{"formula": "a-InGaO (In:Ga = 1:5)", "case": "Ga atom (bonded to 4 O; 3.94 Å from the defect) at interstitial H (charge +1; as a hydroxyl; nearest metals Ga at 2.3 Å, In at 2.6 Å, Ga at 2.7 Å, In at 2.9 Å and In at 2.9 Å)", "xc": "r2SCAN", "remark": "such values missed their lab check; a learned potential made the glass; the sign means little, as η is near 1", "quadrupole interaction constant C_Q of the ⁷¹Ga nucleus [MHz]": -16.3, "quadrupole asymmetry parameter η": 0.92}